With HSE06, we obtain for the (110) surface of Ca2AuGa (P4/mmm) (7.6 Å film) a calculated VBM–CBM gap of 0.00 eV.